Simulation summary

Crystal & Symmetry & Case & Method & Average distance from each atom to its closest neighbor [Å] & Slab thickness between the outermost nuclei [Å] & Minimum atomic pair distance r$_{min}$ [Å] \\
\hline
orthorhombic Ru$_2$PAs & Pmn2$_1$, orthorhombic & (010)-oriented surface, 5.6 Å film & PBEsol & 2.371 & 4.999 & 2.307 \\
rhombohedral Ca$_2$N & R$\bar{3}$m, rhombohedral & (11$\bar{2}$0)-oriented surface, 5.3 Å film & PBEsol & 2.229 & 3.472 & 2.176 \\